Calculated properties

formula, case, method, remark, gold 4f7/2 electron binding energy below the Fermi level after calibration against a single experimental peak [eV], Au 4f7/2 core-level shift with respect to the substrate line [eV]
pristine Au(111), surface Au atom (bonded to 9 Au; level with the surface's top heavy atom; one of 16 alike), RPBE ΔSCF on r²SCAN+rVV10 geometries, the real surface's full reconstruction is left out, 83.51, -0.43